First-principles data

We ran HSE12s on a sheet of VCdI4 (C2/m) (1 layer) and found that its computed E_g is 2.77 eV. We ran HISS on a (10-10)-oriented slab of Ca3Mg3In2Ga (about 14 Å thick (on the ordered crystal's own axes), with Li for the outermost Ca) and found that its computed E_g is 0.00 eV. When AcHO2 (P21, monoclinic) is calculated with rMGGAC, the computed E_g is 4.34 eV. Experimentally, Cu2HgGeS4 (Pmn21) has a band gap of 1.6 eV (high-temperature orthorhombic). When wurtzite-stannite Cu2HgGeS4 (Pmn21) is calculated with SG4 (remark: doubtful: the gap is so narrow that the bands may be crossed or inverted), the computed E_g is 0.09 eV. We ran GGA-PBEsol on Ru2Ni3Si5 (Cmmm, orthorhombic) and found that its computed E_g is 0.00 eV. When InGaAl3As5 (Cm, monoclinic) is calculated with r²SCAN-L, the computed E_g is 1.38 eV. We ran r²SCAN+rVV10 on PdNiGe (P4/nmm) and found that its computed E_g is 0.00 eV. When LaPdCuSn2(0 1 0) surface (P21/m, monoclinic) (8.9 Å film) is calculated with r²SCAN+SOC, the computed E_g is 0.00 eV. We ran r²SCAN on UCuC2(1 0 0) surface (P4/nmm, tetragonal) (3.5 Å film) and found that its computed E_g is 0.00 eV. When Ni4BC (I422, tetragonal) is calculated with HSE, the computed E_g is 0.00 eV. We ran HISS on Y2PtIn(1 1 0) surface (P4/mmm, tetragonal) (10.0 Å film) and found that its computed E_g is 0.00 eV. When the (111) surface of WAl (Fd-3m) (10.8 Å film) is calculated with mBEEF, the computed E_g is 0.00 eV. When the (0001) surface of Rh3Pt (P63/mmc) (4.4 Å film) is calculated with rev-vdW-DF2, the computed E_g is 0.00 eV. When Co5PtAl2 (Amm2) is calculated with GGA-PBEsol, the computed E_g is 0.00 eV. When HfTiGe2Se8 (I-4, tetragonal) is calculated with HSE, the computed E_g is 0.00 eV. We ran HSE06+D3 on C3NH5Br (P-1, triclinic) and found that its computed E_g is 4.88 eV.